Calculated properties

Q: What does r2SCAN+rVV10 give for I substituting for S (site 2 of 3) in Ag3PS4 in Pmn21 (1 in 16)?
A: The total spin moment per cell is 1 μ_B and the max. atomic spin moment ms is 0.212 μ_B.

Q: What does HSEsol give for a Cu atom occupying a Si lattice site in eta-Fe₅Si₃ (substitution level 1/12)?
A: The near-Fermi-level density of states (DOS, window half-width ≈ 0.4 eV) is 0.239 states/eV per atom, the spin polarization P close to the Fermi level is -32.61 %, the total spin moment per cell is 46.91 μ_B and the max. atomic spin moment ms is 3.097 μ_B.

Q: What does DFT-r2SCAN give for Zr₂Ag intermetallic in I4/mmm, No. 139?
A: The unit-cell edge length a is 3.267 Å and the c is 11.98 Å.
In experiments on it, a = 3.253 Å (C11b).

Q: What does DSH give for hafnia in P4₂/nmc, No. 137?
A: The computed largest energy gap near the Fermi level is 7.190 eV and the computed gap between the highest occupied and lowest unoccupied levels is 7.190 eV.
Experimentally, HfO2 (phase not stated) has a band gap of 5.68 eV.

Q: What does optB88-vdW give for a neutral Tl vacancy (6-fold site) in Tl5Se2I in I4/mcm (32-atom cell)?
A: The computed largest energy gap near the Fermi level is 0.765 eV and the computed gap between the highest occupied and lowest unoccupied levels is 0.000 eV.

Q: What does MACE-MPA-0 (machine-learned potential) give for ordered Ba₀.₅Sr₀.₅Sn₂O₃ in Amm2, No. 38?
A: The G_VRH is 20.69 GPa, the E_VRH is 51.83 GPa, the highest Γ-point phonon frequency of the simulation cell is 551.2 cm⁻¹, the Poisson's ratio from the Hill-averaged bulk and shear moduli is 0.252, the longitudinal sound velocity vl (polycrystalline) is 3.417 km/s and the isotropic aggregate VS is 1.967 km/s.

Task: estimate the MACE-MPA-0+D3(BJ) (machine-learned potential) result for ordered WS₁.₅Te₀.₂₅Se₀.₂₅ in Pm, No. 6.
Answer: E_f -0.77 eV atom⁻¹

Q: What does DFT-r2SCAN give for the (1 0 0) facet of Ru₂Ir₃Co₂ intermetallic in C2/m, No. 12 (film 8.7 angstroms in thickness)?
A: The E_surf is 2.53 J/m2.

Task: estimate the DFT-HSE06 result for MgGa₅AlN₂P₅ in P1, No. 1 (distant pair).
Answer: computed largest energy gap near the Fermi level 1.262 eV and computed gap between the highest occupied and lowest unoccupied levels 0.000 eV

Task: estimate the MS2 result for Ta3Nb3Pt2 in R32.
Answer: E_f -0.42 eV atom⁻¹

Q: What does HSEsol give for the (1 1 0) facet of MnFe₃CoNi intermetallic in P4mm, No. 99 (film 3.5 angstroms in thickness)?
A: The work function φ is 4.56 eV.

Q: What does DFT-HSE06 give for the (112̄0) facet of CeGa₂ intermetallic in P6/mmm, No. 191 (film 4.2 angstroms in thickness)?
A: The magnetic moment is 0.55 μB/atom.